Computed values

formula  space group  system  method  remark  result
La2NiSnO6  P4/mmm  at 6 GPa  DFT (r2SCAN)  -  volume 12.4 Å3/atom
MgZnSe2  P-6m2  -  DFT (PBEsol)  without LO-TO splitting  top zone-centre optical mode 320 cm-1